LaYCu2O4 (P-3m1) | r2SCAN | shear modulus G 29.0 GPa | elastic modulus 80.3 GPa | Poisson's ratio σ 0.38 | density 5.20 g/cm3 | modulus of hydrostatic compression 114 GPa | A^U 3.5
Mn2CoPd9 (P4/mmm) | r2SCAN | shear modulus G 58.9 GPa | elastic modulus 158 GPa | Poisson's ratio σ 0.34 | density 10.6 g/cm3 | modulus of hydrostatic compression 167 GPa | A^U 1.3
CuCo4InSe8 (F-43m) | r2SCAN | shear modulus G 43.8 GPa | elastic modulus 113 GPa | Poisson's ratio σ 0.30 | density 6.52 g/cm3 | modulus of hydrostatic compression 92.8 GPa | A^U 0.25
BiCuS (P1) | r2SCAN | shear modulus G 12.1 GPa | elastic modulus 32.8 GPa | Poisson's ratio σ 0.35 | density 7.06 g/cm3 | modulus of hydrostatic compression 34.6 GPa | A^U 7.0
B3Ir7Sn4 (P63/m) | r2SCAN | shear modulus G 84.7 GPa | elastic modulus 225 GPa | Poisson's ratio σ 0.33 | density 14.5 g/cm3 | modulus of hydrostatic compression 214 GPa | A^U 0.95
Mg3Pt2Ga (Fd-3m) | r2SCAN | shear modulus G 49.2 GPa | elastic modulus 128 GPa | Poisson's ratio σ 0.30 | density 8.53 g/cm3 | modulus of hydrostatic compression 106 GPa | A^U 0.05
CaNiP2V (I-4m2) | r2SCAN | shear modulus G 37.9 GPa | elastic modulus 96.7 GPa | Poisson's ratio σ 0.28 | density 4.24 g/cm3 | modulus of hydrostatic compression 61.0 GPa | A^U 2.0
Fe3Ga (Pm-3n) | r2SCAN | shear modulus G 51.1 GPa | elastic modulus 137 GPa | Poisson's ratio σ 0.34 | density 7.99 g/cm3 | modulus of hydrostatic compression 144 GPa | A^U 5.3
HfTi2Zn3 (P4/mmm) | r2SCAN | shear modulus G 56.2 GPa | elastic modulus 146 GPa | Poisson's ratio σ 0.30 | density 8.12 g/cm3 | modulus of hydrostatic compression 119 GPa | A^U 3.1
Al3Pd2 (I4/mmm) | r2SCAN | shear modulus G 46.5 GPa | elastic modulus 126 GPa | Poisson's ratio σ 0.36 | density 6.71 g/cm3 | modulus of hydrostatic compression 150 GPa | A^U 5.0 [experiment: Al3Pd2 (P-3m1): density 6.132 g/cm³ (X-ray)]
TcP3 (Pnma) | r2SCAN | shear modulus G 132 GPa | elastic modulus 315 GPa | Poisson's ratio σ 0.19 | density 5.14 g/cm3 | modulus of hydrostatic compression 165 GPa | A^U 0.36
ScTa2Pt9 (P4/mmm) | r2SCAN | shear modulus G 103 GPa | elastic modulus 273 GPa | Poisson's ratio σ 0.32 | density 19.1 g/cm3 | modulus of hydrostatic compression 257 GPa | A^U 0.14
La3Sb5O12 (I-43m) | r2SCAN | shear modulus G 38.3 GPa | elastic modulus 94.1 GPa | Poisson's ratio σ 0.23 | density 5.77 g/cm3 | modulus of hydrostatic compression 57.8 GPa | A^U 0.02
N4SiTi3 (Pm-3m) | r2SCAN | shear modulus G 126 GPa | elastic modulus 323 GPa | Poisson's ratio σ 0.28 | density 5.00 g/cm3 | modulus of hydrostatic compression 248 GPa | A^U 0.45
LiFe2F6 (P42/mnm) | r²SCAN+U | shear modulus G 39.6 GPa | elastic modulus 103 GPa | Poisson's ratio σ 0.30 | density 3.89 g/cm3 | modulus of hydrostatic compression 88.0 GPa | A^U 1.1
Ge6Y4Zn5 (Cmc21) | r2SCAN | shear modulus G 57.4 GPa | elastic modulus 140 GPa | Poisson's ratio σ 0.22 | density 6.23 g/cm3 | modulus of hydrostatic compression 82.5 GPa | A^U 0.12